First-principles data

| crystal | case | theory | remark | result |
|---|---|---|---|---|
| SiO2 on Si(001) under 1.5% biaxial tension | Si dangling bond (backed by three Si, a model of the Pb1 centre) near the interface, 1.1 Å into the Si from interface 1 | HISS | one site in one model; the same calculation in HSE06 failed its lab check | E(+1/0) − E_V, with E_V of Si 0.12 eV |
| interstitial H near the Si(001)/Si3N4 interface | 1.6 Å deep in the Si from interface 2, bonds to 2 Si at charge +1 vs. 1 Si at charge -1 | HISS | one site in one model; one charge is only metastable; the same calculation in HSE06 missed its lab check | E(+1/0) − E_V, with E_V of Si 1.50 eV; E(+1/-1) − E_V, with E_V of Si 1.44 eV |